DFT results

Within HSE06 on r2SCAN geometries, an O atom (neighbours Ga at 1.85 Å (which has 3 O), Ga at 1.93 Å (4 O), Ga at 1.94 Å (4 O); 3.0 Å from the defect) at an O vacancy (charge +1; the missing O was bonded to 1 In and 2 Ga; nearest metals Ga at 1.8 Å, Ga at 2.0 Å, In at 2.5 Å, In at 3.2 Å and Ga at 3.7 Å) in amorphous InGaZnO4 (cooled at 3 K/ps) (remark: not checked against measurements; a learned potential made the glass; this form is never the stable one in HSE06) is found to have an A_iso(¹⁷O) of -39.7 MHz, a ¹⁷O hyperfine tensor eigenvalue closest to zero of -29.8 MHz, a ¹⁷O HFC tensor principal value of intermediate magnitude of -30.3 MHz and a principal ¹⁷O HFCC (largest in magnitude) of -59.0 MHz.